Simulation summary

Calculations on a Sr_{i} center in Au2O4Sr (I4_1/a, #88) with r2SCAN with HSE06 band edges (remark: further charges may be stable) yield a zero-phonon line for hole capture in charge state +1 of 2.27 eV, a lattice relaxation energy for hole capture by the +1 charge state of 0.58 eV, an average phonon energy ⟨ħω⟩ for hole trapping at a defect of charge +1 of 47 meV, a crossing-point barrier for nonradiative multiphonon hole capture by the center in charge state +1 of 1.22 eV, a peak emission energy Eem for hole capture at charge +1 (if radiative) of 1.68 eV and a full width at half maximum of the emission band at 300 K for hole capture at charge +1 of 0.46 eV.

With r2SCAN+rVV10 with HSE06 band edges, we obtain for Si on Cu's site in stannite Cu2HgSiTe4 (I-42m) a (+3/+1) CTL above the VBM of 0.15 eV, a (+3/+1) CTL below the CBM of 0.69 eV, a (+1/-1) CTL above the VBM of 0.68 eV and a (+1/-1) CTL below the CBM of 0.16 eV.

With r2SCAN with HSE06 band edges, we obtain for interstitial H in CuBO2 (I-42d) a (+1/0) CTL above the VBM of 1.46 eV, a (+1/0) CTL below the CBM of 1.45 eV, a (0/-1) CTL above the VBM of 2.19 eV and a (0/-1) CTL below the CBM of 0.71 eV.

With r2SCAN with HSE06 band edges, we obtain for a Ca_{i} center in Ca2O7V2 (C2/m, #12) (growth conditions giving the lowest defect formation energy) an E_form at the VBM (q = +2) of -4.55 eV and an E_form at the VBM (q = +1) of -1.01 eV.

With r2SCAN with HSE06 band edges, we obtain for an In_{Ra} center in In2O5Ra2 (Ima2, #46) (growth conditions giving the lowest defect formation energy) an E_form at the VBM (q = +1) of -0.36 eV and an E_form at the VBM (q = 0) of 1.51 eV.

With r2SCAN+rVV10, we obtain for a (0 0 1)-oriented surface of AlIn2Sb3 (I-4m2, #119) (half a plane of In termination above Sb and In, from the bulk band edges) an electron affinity (EA) of 3.80 eV.

Calculations on a Li_{Hg} center in HgMg2Se3 (Cc, #9) with DD-RSH-CAM (remark: further charges may be stable) yield a (+1/-1) CTL above the VBM of 0.55 eV and a (+1/-1) CTL below the CBM of 2.28 eV.

With r2SCAN+rVV10 with HSE06 band edges, we obtain for vanadium at the Sn position in chalcopyrite Sb2SnZn (remark: further charges may be stable) an unpaired electron number in the q = -1 state of 2.

With r²SCAN, we obtain for a chemically disordered alloy of Hf2.5Ti2.5Si4 (P4_12_12, #92) a mean atomic volume of 16.5 Å³/atom.

Calculations on a V_{Ga} center in α′-Ga2S3 (Cc, #9) (Wyckoff site 4a, x = 0.16, y = 0.4, z = 0.49) with r2SCAN with HSE06 band edges (remark: further charges may be stable) yield an unpaired electron number in the q = +2 state of 1, an unpaired electron number in the q = +1 state of 0.00, an unpaired electron number in the q = -1 state of 0.00 and an unpaired electron number in the q = -3 state of 0.00.

Calculations on a (0 1 0)-oriented surface of AlOTi3 (Cmcm, #63) (half a plane of O termination above Ti) with r²SCAN yield an out-of-plane displacement of outer oxygen atoms (positive away from the slab centre) of -0.18 Å.

With r2SCAN+rVV10 with HSE06 band edges, we obtain for F on Se's site in Si2Se3S (Cm) (site 2a at 0.12 0 0.35, in the growth that favours it most) an E_form at the VBM (q = +1) of 0.67 eV, an E_form at the VBM (q = 0) of 1.71 eV and an E_form at the VBM (q = -1) of 3.68 eV.

Calculations on Li3O4Sb (P2/c, #13) with r2SCAN with HSE06 band edges yield a depth of the n-type pinning level below EC of 0.51 eV.

With r²SCAN, we obtain for a (10-10)-oriented surface of CuPbYb (P6_3/mmc, #194) (CuPb termination above 2 Yb) an out-of-plane displacement of outer copper atoms (positive away from the slab centre) of -0.09 Å and an out-of-plane displacement of outer lead atoms (positive away from the slab centre) of 0.20 Å.

With r2SCAN+U, we obtain for the (010) surface of BaFeF4 (Cmc21) (ending in F over F and Ba) an atom-projected moment m of the Fe atoms closest to the surface of 3.40 μ_B.

With r²SCAN, we obtain for a (1 0 1)-oriented surface of Al2Ga2La (I4/mmm, #139) (half a plane of La termination above Al) a surface energy γ of 1.07 J/m².

With r²SCAN, we obtain for a random alloy of PdTe0.5Sb0.5 (P63/mmc) a mean atomic volume of 21.2 Å³/atom.

With HSE06, we obtain for the (Li_{Ga} + H_{i}) complex in wurtzite GaN (P6_3mc, #186) a net spin moment at charge +1 of 2 μ_B, a net spin moment at charge 0 of 1 μ_B and a net spin moment at charge -1 of 0 μ_B.

Calculations on a (0 1 0)-oriented surface of BaF7MgMn (P2_1/c, #14) (2 F termination above BaF) with r2SCAN+U yield a surface energy γ of 0.70 J/m².

Calculations on O11PW3 (P2_12_12_1, #19) with r2SCAN+U yield a net magnetization of 0.06 Bohr magnetons per atom.

Calculations on F on O's site in α-quartz GeO2 (P3121) with r²SCAN yield a metastable (+1/0) CTL above the VBM of 3.69 eV and a metastable (0/-1) CTL above the VBM of 2.91 eV.

Calculations on a (0 1 0)-oriented surface of In9Ni4Y11 (Cmmm, #65) (2 In termination above 2 Y) with r²SCAN yield a work function φ of 4.14 eV.

With r²SCAN, we obtain for a dilute B_{Ge} center in Ge3La2Zn6 (P-62m, #189) a solution enthalpy at the solid solubility limit of 1.37 eV and a solute misfit volume of -12.0 Å³ per solute atom.

With r²SCAN, we obtain for a (1 0 0)-oriented surface of GeLaMg (P4/nmm, #129) (GeLaMg termination above GeLaMg) an atom-projected moment m of the La atoms closest to the surface of 0.34 μ_B.